{"formula": "CaSnTe2", "sg": "P4/mmm", "xc": "r2SCAN+rVV10", "bulk modulus K [GPa]": 44}